Computed values

At the LDA level, Mo2VReS8 in Imm2 shows a calculated minimum direct band gap of 1.093 eV.
At the SOGGA11-X level, LaCuSO in R3m shows a calculated minimum direct band gap of 5.748 eV. Experimentally, LaCuSO (tetragonal, P4/nmm) has a band gap of 3.14 eV (direct).
At the M06 level, In3Ga2Sb5 in I-4m2 shows a calculated minimum direct band gap of 0.203 eV.
At the LAK level, Ir8Te5S7 in P1 shows a calculated minimum direct band gap of 0.205 eV.
At the PBEsol level, K2TeI6 in I4/m (on the lattice of K2TeAt6) shows a calculated minimum direct band gap of 1.725 eV.
According to rMS-RPBEl, NaZn4As3 in R-3m (remark: doubtful: the gap is so narrow that the bands may be crossed or inverted) has a calculated minimum direct band gap of 0.072 eV.
According to rVV10, C46H26Br6N8O12 in P-1 (under an applied pressure of 2 GPa) has a calculated minimum direct band gap of 1.244 eV.
According to PBEsol, tungsten(VI) oxide in P-421m has a calculated minimum direct band gap of 1.228 eV. When WO3 (P21/c) is measured, the smallest direct gap is 3.5 eV (direct optical gap, photoelectrochemical).
According to DD-RSH-CAM, 27H-silicon carbide (under uniaxial strain of -0.5% in the [11-20] direction) has a calculated minimum direct band gap of 4.264 eV. In the lab, unstrained SiC (cubic, F-43m) shows a smallest direct gap of 6.0 eV (300 K).
At the PBEsol level, MgCd2Hg2Te5 in R3m (remark: doubtful: the gap is so narrow that the bands may be crossed or inverted) shows a calculated minimum direct band gap of 0.071 eV.
At the HSE06+D3 level, AlGaS2 in Cm (lattice fixed to that of AlGaSe2) shows a calculated minimum direct band gap of 2.380 eV and a harmonic mean of the directional hole effective masses of 0.905 m0.
According to HSE06, Mg2HgZnS4 in Cm (-1.5% biaxial strain in the (010) plane) has a calculated minimum direct band gap of 2.538 eV, a median photon energy of the optical transitions of 7.534 eV, a strain energy of 3.465 meV per atom and a mean in-plane stress σ∥ (positive = tensile) of -1.560 GPa.
According to DD-r2SCANH, V2MoO8 in Cmm2 (under uniaxial strain of +0.75% in the [100] direction) has a calculated minimum direct band gap of 2.726 eV.
According to DD-RSH-CAM, Li10Zn4O9 in P42/nmc ((001)-plane biaxial strain: +1.5%) has a calculated minimum direct band gap of 6.061 eV.
At the HSE06 level, ZnPbSSe in R3m shows a calculated minimum direct band gap of 1.247 eV.
According to PBEsol, BaS in Pm-3m has a calculated minimum direct band gap of 1.419 eV. Experimentally, BaS (phase not stated) has a smallest direct gap of 3.94 eV (2 K, at X).